Simulation summary

HISS gives a vacant O site near the interface of amorphous Al₂O₃ on bixbyite-phase In₂O₃(001) (0.0 Å into the bixbyite In2O3 from interface 1, at a site bonded to 1 Al + 2 In) (remark: one site in one model; a metastable level in HSE06; not converged with the cell's size; the same calculation in HSE06 missed its lab check) an E(+2/+1) − E_V in bixbyite In₂O₃ of 3.29 eV and an E(+1/0) − E_V in bixbyite In₂O₃ of 2.54 eV.